Calculated properties

crystal  symmetry  theory  crystallographic density D_x [g/cm3]  signed distance to the hull of all other phases (positive above) [meV atom⁻¹]  cohesive energy of the solid [eV per atom]
MgZr2I6  P-3m1  r2SCAN+rVV10  5.63  44  3.56